Simulation summary

According to PBEsol, CaMgOS [Pm] (Pm order with 67% unlike pairs) (remark: doubtful: the cells may differ in a second way, such as a distortion that only some of them made, so their differences needn't come from the stated change) has a crystal density of 2.717 g cm⁻³ and a mean nearest-neighbor separation of 2.174 angstrom. According to PBE, Cu3PrC2 [P6/mmm] has a crystal density of 8.160 g cm⁻³, a mean nearest-neighbor separation of 2.272 angstrom, an a-axis lattice constant of 5.305 angstrom, a c of 2.968 angstrom and a mean bond length between the Cu site and its 4 nearest neighbours of 2.133 angstrom. When unstrained AlP (cubic, F-43m) is measured, the density is 2.4 g/cm³ (300 K). According to PBEsol, zincblende AlP (under biaxial strain of +1% in the (001) plane) has a crystal density of 2.331 g cm⁻³, a mean nearest-neighbor separation of 2.376 angstrom, a minimum first-shell coordination distance d_min of P of 2.376 angstrom, a maximum first-shell P–neighbour separation r_max of 2.376 angstrom and a (001) out-of-plane strain of -1.046 %. At the PBEsol level, VMnPb2O6 [Pmm2] shows a crystal density of 8.615 g cm⁻³, a mean nearest-neighbor separation of 1.975 angstrom, an a-axis lattice constant of 3.819 angstrom, a lattice constant b of 7.615 angstrom, a c of 4.085 angstrom and a mean bond length between the Mn site and its 5 nearest neighbours of 1.943 angstrom. In the lab, WB4 (P63/mmc) shows a density of 10.158 g/cm³. At the PBEsol level, WB4 [Immm] shows a crystal density of 8.923 g cm⁻³, a mean nearest-neighbor separation of 1.871 angstrom, an a-axis lattice constant of 2.956 angstrom, a lattice constant b of 4.952 angstrom, a c of 5.773 angstrom and a mean bond length between the W site and its 12 nearest neighbours of 2.275 angstrom. At the PBEsol level, Zr4CN2 [I4/mmm] shows a crystal density of 6.965 g cm⁻³, an a-axis lattice constant of 4.563 angstrom and an average distance from the Zr site to the atoms in its nearest-neighbour shell of 2.283 angstrom. According to r2SCAN, ordered CdSe0.5Te0.5 [P-4m2] has a crystal density of 5.599 g cm⁻³ and a mean nearest-neighbor separation of 2.719 angstrom. In experiments on MgSiO3 (R-3), the density is 3.8 g/cm³ (ilmenite, 298 K) and a = 4.728, c = 13.559 Å (ilmenite type). At the PBE level, ilmenite-type MgSiO3 shows a crystal density of 3.675 g cm⁻³, a mean nearest-neighbor separation of 1.830 angstrom, an a-axis lattice constant of 4.784 angstrom, a c of 13.73 angstrom and a d_min(Mg–any atom) of 2.012 angstrom. At the PBEsol level, InTaSe4 [Cmmm] shows a crystal density of 6.670 g cm⁻³, a mean nearest-neighbor separation of 2.567 angstrom, an a-axis lattice constant of 8.742 angstrom, a lattice constant b of 9.239 angstrom, a c of 3.771 angstrom and a mean bond length between the In site and its 6 nearest neighbours of 2.708 angstrom. According to r2SCAN, Mg3PAs [Cmme] has a crystal density of 2.659 g cm⁻³, a mean nearest-neighbor separation of 2.606 angstrom, an a-axis lattice constant of 8.476 angstrom, a lattice constant b of 8.685 angstrom, a c of 6.066 angstrom and an average distance from the Mg site to the atoms in its nearest-neighbour shell of 2.730 angstrom. According to r2SCAN, Ga6InAlSb8 [F-43m] (under biaxial strain of +3% in the (110) plane) has a crystal density of 5.125 g cm⁻³, a mean nearest-neighbor separation of 2.694 angstrom, a minimum first-shell coordination distance d_min of In of 2.801 angstrom, a maximum first-shell In–neighbour separation r_max of 2.825 angstrom and a (110) out-of-plane strain of -1.446 %. At the PBE level, Cu2CdO3 [P3m1] shows a crystal density of 5.986 g cm⁻³, a mean nearest-neighbor separation of 2.005 angstrom, an a-axis lattice constant of 3.339 angstrom, a c of 8.261 angstrom and a mean bond length between the Cu site and its 4 nearest neighbours of 1.992 angstrom. In the lab, Zr0.5Ti0.5O2 (orthorhombic, Pbcn) shows a density of 5.15 g/cm³ (theoretical density from unit cell). At the PBE+D3(BJ) level, ordered Zr0.5Ti0.5O2 [P-3m1] shows a crystal density of 4.374 g cm⁻³, a mean nearest-neighbor separation of 2.049 angstrom, an a-axis lattice constant of 3.134 angstrom, a c of 9.065 angstrom and a mean bond length between the O site and its 3 nearest neighbours of 2.049 angstrom. According to PBEsol, Ag2SiTe3 [Cc] has a crystal density of 5.911 g cm⁻³, a mean nearest-neighbor separation of 2.590 angstrom, an a-axis lattice constant of 7.463 angstrom, a lattice constant b of 13.29 angstrom, a c of 7.450 angstrom and a conventional unit-cell parameter β of 107.6 deg. Measurements on FeNaO2 (phase not stated) find a density of 4.05 g/cm³. At the LDA level, FeNaO2 [R-3m] (opposite spins on successive (10-11) layers) shows a crystal density of 5.130 g cm⁻³ and a mean nearest-neighbor separation of 2.002 angstrom. According to PBEsol, Pb4Mn4PAs3 [Pmm2] has a crystal density of 9.042 g cm⁻³, a mean nearest-neighbor separation of 2.558 angstrom, an a-axis lattice constant of 3.726 angstrom, a lattice constant b of 4.222 angstrom, a c of 15.23 angstrom and an average distance from the Pb site to the atoms in its nearest-neighbour shell of 3.347 angstrom. When Mo (bc cubic, Im-3m) is measured, the density is 10.2 g/cm³ (293 K). According to PBEsol, Mo [Fm-3m] has a crystal density of 10.23 g cm⁻³, a mean nearest-neighbor separation of 2.803 angstrom, an a-axis lattice constant of 3.964 angstrom and a d_min(Mo–any atom) of 2.803 angstrom. According to PBE, Ag2NiRu [R3m] has a crystal density of 10.38 g cm⁻³, a mean nearest-neighbor separation of 2.624 angstrom, an a-axis lattice constant of 2.758 angstrom, a c of 27.36 angstrom and a mean bond length between the Ag site and its 12 nearest neighbours of 2.833 angstrom. At the PBEsol level, W3Ta2 [C2/m] shows a crystal density of 18.56 g cm⁻³, a mean nearest-neighbor separation of 2.748 angstrom, an a-axis lattice constant of 13.16 angstrom, a lattice constant b of 4.507 angstrom, a c of 2.784 angstrom and a conventional unit-cell parameter β of 98.28 deg. At the PBEsol level, NiPd [Fd-3m] shows a crystal density of 10.78 g cm⁻³, a mean nearest-neighbor separation of 2.620 angstrom and an a-axis lattice constant of 7.410 angstrom. At the PBEsol level, ordered Ge0.5Si0.5O2 [F-43m] shows a crystal density of 2.412 g cm⁻³, a mean nearest-neighbor separation of 1.628 angstrom, an a-axis lattice constant of 7.684 angstrom and a mean bond length between the Ge site and its 4 nearest neighbours of 1.716 angstrom. At the PBEsol level, SrMnP2 [P4/nmm] (remark: not the ground state) shows a crystal density of 4.550 g cm⁻³, a mean nearest-neighbor separation of 2.568 angstrom, an a-axis lattice constant of 3.697 angstrom, a c of 10.92 angstrom and an average distance from the P site to the atoms in its nearest-neighbour shell of 2.661 angstrom. According to PBE, W2P [I41/amd] has a crystal density of 13.92 g cm⁻³, a mean nearest-neighbor separation of 2.447 angstrom, an a-axis lattice constant of 4.812 angstrom, a c of 8.215 angstrom and a mean bond length between the W site and its 5 nearest neighbours of 2.547 angstrom. At the PBEsol level, Pt4B3 [C2/c] shows a crystal density of 16.18 g cm⁻³, a mean nearest-neighbor separation of 2.099 angstrom, an a-axis lattice constant of 6.877 angstrom, a lattice constant b of 5.331 angstrom, a c of 9.271 angstrom and a conventional unit-cell parameter β of 101.1 deg.